Simulation summary

formula, space group, system, functional, result, experimental value
alpha-cristobalite SiO2, P41212, "(001) surface, 10.7 Å film", PBE, electron affinity 4.5 eV, "SiO2 (amorphous): electron affinity 0.9 eV (300 K, approximate)"
ordered K0.25Rb0.75TaO3, Cm, -, PBEsol, energy of formation -2.7 eV per atom, -
YCl3, C2/m, "sheet, 2 layers", HSE06@PBE, electron affinity 2.8 eV, -
Ca2N(11-20) surface, R-3m, 5.4-Å-thick slab, MACE-MPA-0 (machine-learned potential), surface energy 0.8 J/m², -
ThGa, Pnma, "neutral N interstitial, 32-atom cell, Ga-rich", r2SCAN, defect formation energy -2.4 eV, -
r-BN, R3m, -, LDA, mean electron mass 0.49 electron masses, -
Ga3P2As(100) surface, I-4m2, 3.9-Å-thick slab, PBE, electron affinity 3.5 eV, -
ordered GaAs0.4Sb0.6, -, "thin (100)-oriented layer, ~8 Å thick ({110} of the parent cubic lattice), outermost As replaced by N", HSE06, ionization potential 5.1 eV, -
Si5GeN8, Pm, -, PBEsol+D3, calculated band gap 3.9 eV, -
Ga2AlN3, Imm2, "neutral Ga-on-Al antisite, 30-atom cell, from the pure elements", PET-OMat-S (machine-learned potential), defect formation energy 1.9 eV, -
CdMnSe2, Cm, "neutral Mn-on-Cd antisite, 32-atom cell", PBEsol, net spin moment of the cell 5 μB; largest spin moment on one atom 4.047 μB, -
Co3Ni5Ge5Si3, Pm, -, SevenNet-0 (machine-learned potential), bulk modulus 150 GPa, -